Relaxed structures from a DFT study of the aqueous cleavage of the Ge-O bond of GeH(SiH3)2-OH (a cluster model of SiGe) by HF2⁻; 3 further explicit waters

They can include metastable forms and fragments. Learned potentials proposed many of the starting structures.

The reactants' complex (2 F, 1 Ge, 15 H, 4 O and 2 Si atoms, charge -1, singlet), relaxed in B3LYP-D4 in a continuum of water:
24
pbc="F F F"
Si -1.654 1.32 2.785
Ge -1.799 -0.102 0.857
Si -2.801 0.903 -1.078
O -0.079 -0.546 0.374
F 3.064 -1.884 -1.513
F 3.552 0.347 -1.385
O 1.502 1.594 -0.186
O 1.966 -2.326 0.987
O 0.366 -1.75 -2.106
H -3.018 1.638 3.283
H -0.968 2.584 2.415
H -0.883 0.647 3.862
H -2.415 -1.476 1.19
H -4.199 1.312 -0.785
H -2.016 2.106 -1.459
H -2.799 -0.055 -2.213
H 0.467 0.261 0.182
H 3.33 -0.735 -1.454
H 1.073 2.16 -0.846
H 2.267 1.185 -0.657
H 1.184 -1.738 0.88
H 2.423 -2.243 0.124
H 0.102 -1.343 -1.25
H 1.334 -1.858 -2.005

The products' complex (2 F, 1 Ge, 15 H, 4 O and 2 Si atoms, charge -1, singlet), relaxed in B3LYP-D4 in a continuum of water:
24
pbc="F F F"
Si -1.17 0.851 -1.167
Ge -0.313 -0.727 0.414
Si -1.535 -1.238 2.401
O 2.208 0.087 -2.515
F -0.986 -2.26 -0.639
F 0.517 0.888 1.513
O 2.626 1.388 -0.021
O 0.789 -2.372 -2.636
O -1.183 2.828 2.136
H -2.552 1.225 -0.761
H -0.351 2.086 -1.221
H -1.238 0.25 -2.524
H 1.128 -1.244 0.291
H -0.6 -1.505 3.526
H -2.412 -2.424 2.22
H -2.384 -0.074 2.765
H 1.715 -0.758 -2.439
H 1.853 1.27 0.585
H 2.636 2.333 -0.232
H 2.292 0.449 -1.607
H 1.387 -3.111 -2.449
H 0.112 -2.408 -1.917
H -1.999 2.358 2.361
H -0.541 2.11 1.916

An intermediate (2 F, 1 Ge, 15 H, 4 O and 2 Si atoms, charge -1, singlet), relaxed in B3LYP-D4 in a continuum of water:
24
pbc="F F F"
Si 0.778 0.9 1.555
Ge -0.798 1.846 0.023
Si -0.038 2.752 -2.053
O -0.461 -0.22 -1.263
F -1.44 -2.26 -0.032
F -1.182 3.448 0.941
O 2.097 -1.324 -1.402
O 0.964 -3.13 0.322
O -2.635 -1.465 2.131
H 2.09 0.727 0.88
H 0.313 -0.423 2.043
H 0.961 1.803 2.721
H -2.226 1.276 0.056
H -1.025 2.484 -3.129
H 0.158 4.222 -1.941
H 1.258 2.127 -2.422
H 0.473 -0.506 -1.392
H -0.889 -0.995 -0.794
H 2.719 -0.759 -0.92
H 1.794 -1.995 -0.739
H 0.015 -2.82 0.232
H 1.201 -2.956 1.245
H -1.97 -0.972 2.632
H -2.159 -1.763 1.306

An intermediate (2 F, 1 Ge, 15 H, 4 O and 2 Si atoms, charge -1, singlet), relaxed in B3LYP-D4 in a continuum of water:
24
pbc="F F F"
Si -1.061 0.867 2.363
Ge -0.871 1.228 0.012
Si -0.891 -0.629 -1.484
O -2.665 1.908 -0.423
F 1.222 0.414 0.463
F -4.529 0.483 0.027
O 2.951 0.501 -1.487
O 1.69 -2.031 1.246
O 3.481 -2.227 -0.934
H -2.388 1.307 2.872
H -0.908 -0.58 2.66
H -0.008 1.618 3.094
H -0.107 2.485 -0.438
H 0.207 -0.498 -2.476
H -0.697 -1.887 -0.72
H -2.182 -0.716 -2.217
H -2.829 2.771 -0.012
H -3.716 1.111 -0.158
H 2.43 0.568 -2.301
H 2.275 0.518 -0.755
H 1.466 -1.097 0.983
H 0.881 -2.535 1.073
H 3.372 -1.295 -1.226
H 2.878 -2.284 -0.16
